DFT results

Calculations on an isolated Mo adatom on 2 ML of pseudomorphic Mo on Ta(110) with PBEsol (remark: the same calculation in r2SCAN+rVV10 missed its lab check on metal adatoms; the added element's arrangement is assumed) yield an adsorption energy relative to the free atom (negative = bound) of -5.725 eV.